Calculated properties

homogeneous gas reaction in which TaH3(CH3O)2 and AlH3 swap ligands to yield TaH4(CH3O) and AlH2(CH3O) by PBE0-D3(BJ)//ωB97X-D3(BJ) (remark: not checked against measurements; the saddle lies below the separated products) -> 298 K activation enthalpy for the singlet channel measured from the separated-reactant asymptote -87.6 kJ/mol
homogeneous gas reaction in which NbH2F3 and AlH3 swap ligands to yield NbH3F2 and AlH2F by ωB97M-V//ωB97X-D3(BJ) (remark: not checked against measurements; the saddle lies below the separated products) -> 298 K activation enthalpy for the singlet channel measured from the separated-reactant asymptote -99.6 kJ/mol